DFT results

When Sc2B3N5 (I-4m2) (at 2 GPa) is calculated with HSE06, the computed E_g is 1.21 eV.
When rock salt tin monoarsenide (P = 1 GPa) is calculated with PET-OMAD-S (machine-learned potential), the G_Hill is 30.18 GPa, the aggregate Young's modulus Y (VRH) is 79.68 GPa, the C11 is 144.5 GPa, the C12 is 38.65 GPa, the C44 is 20.33 GPa and the Poisson's ratio (Voigt–Reuss–Hill average) is 0.320.
We ran r2SCAN on tetragonal ordered AlAs0.5Sb0.5 (P-4m2) and found that its lattice constant a is 4.192 Å, its unit cell dimension c is 5.936 Å, its mass density is 3.990 g cm⁻³, its average nearest-neighbor distance ⟨d_NN⟩ is 2.537 Å, its shortest As–neighbor distance in the first coordination shell is 2.504 Å and its longest center-to-vertex distance in the As coordination polyhedron is 2.504 Å.
We ran PET-OMAD-S (machine-learned potential) on In4Ga2P3As3 (P3m1) (remark: without LO-TO splitting) and found that its ω_max(Γ) is 350 cm-1.
We ran HSE06 on AlB3N3P (Cm) and found that its computed direct gap E_g,dir is 2.003 eV.
When cubic Li6PO5Cl (F-43m) is calculated with PBEsol (remark: without LO-TO splitting), the ω_max(Γ) is 1011 cm-1.
When orthorhombic ZrTiGe2O8 (Immm) (P = 10 GPa) is calculated with HSE06, the frequency of the lowest Γ-point optical mode (negative values denote imaginary frequencies) is 46.44 cm-1.
We ran optB88-vdW on Mg4Pt2SnGe (P-6m2) and found that its DOS near E_F (about ±0.2 eV) is 0.208 states/eV per atom.
We ran MACE-MPA-0 (machine-learned potential) on rhombohedral Cu2SnSb (R3m) (remark: without LO-TO splitting) and found that its ω_max(Γ) is 143 cm-1.
When tetragonal Ti2ZnSn (P4/mmm) is calculated with r2SCAN+rVV10, the volume per atom is 16.9 Å³ per atom.
When cristobalite-type PNO (I2_12_12_1) (ε_biax = +1% in the (010) plane) is calculated with PBEsol, the strain-induced change in total energy is 1.043 meV/atom and the average in-plane stress (σ_xx + σ_yy)/2 (tensile > 0) is 1.733 GPa.
When CaLa (P-3m1) is calculated with r2SCAN, the lattice constant a is 3.844 Å, the unit cell dimension c is 12.75 Å, the mass density is 3.643 g cm⁻³ and the average nearest-neighbor distance ⟨d_NN⟩ is 3.738 Å.